DFT results

| formula | symmetry | system | method | remark | calculated E_gap [eV] |
|---|---|---|---|---|---|
| Sc2YN3(010) slab | Immm | 9.3 Å thick | LDA | doubtful: the gap is so narrow that the bands may be crossed or inverted | 0.02 |